interstitial H in amorphous In-Sn-O with an In/Sn atomic ratio of 5/1, 155-atom supercell, sample 5 by DD-PBE0 + transition-state theory with r2SCAN prefactors (remark: a learned potential made the glass; the activation energy is too high, to judge by measurements on In-Ga-Zn oxides) -> log10 of the defect diffusion coefficient in cm²/s for charge state +1 at 100 °C -18.7, log10 of the defect diffusion coefficient in cm²/s for charge state +1 at 200 °C -15.2, log10 of the defect diffusion coefficient in cm²/s for charge state +1 at 300 °C -12.9, log10 of the defect diffusion coefficient in cm²/s for charge state +1 at 400 °C -11.4
a-InGaZnO4 (cooled at 270 K/ps) with interstitial H, average over samples by HISS + transition-state theory with r2SCAN prefactors (remark: a learned potential made the glass; the activation energy is too high, to judge by measurements) -> log10 defect diffusivity (cm²/s), 100 °C, EF at conduction band minimum, trapping at q = -1 -21.0
a-In-Ga-Zn-O (In:Ga:Zn = 1:2:1) containing an H_i defect, 171-atom supercell, sample 2 by HSE06 + transition-state theory with r2SCAN prefactors (remark: a learned potential made the glass; the activation energy is too high, to judge by measurements) -> log10 of the defect diffusion coefficient in cm²/s for charge state +1 at 100 °C -19.0, log10 of the defect diffusion coefficient in cm²/s for charge state +1 at 200 °C -15.4, log10 of the defect diffusion coefficient in cm²/s for charge state +1 at 300 °C -13.1, log10 of the defect diffusion coefficient in cm²/s for charge state +1 at 400 °C -11.5
interstitial H in amorphous In-Zn-O with an In/Zn atomic ratio of 1/3, 153-atom supercell, sample 7 by HISS + transition-state theory with r2SCAN prefactors (remark: a learned potential made the glass; the activation energy is too high, to judge by measurements) -> log10 of the defect diffusion coefficient in cm²/s for charge state +1 at 100 °C -18.4, log10 of the defect diffusion coefficient in cm²/s for charge state +1 at 200 °C -14.6, log10 of the defect diffusion coefficient in cm²/s for charge state +1 at 300 °C -12.2, log10 of the defect diffusion coefficient in cm²/s for charge state +1 at 400 °C -10.5